Calculated properties

Crystal & Space group & Method & Density of states within about 0.4 eV of the Fermi level [states/eV per atom] \\
\hline
hexagonal NbTiAlC & #186 & DFT-LDA & 0.350 \\
trigonal AuAgSn2 & #156 & optB88-vdW & 0.361 \\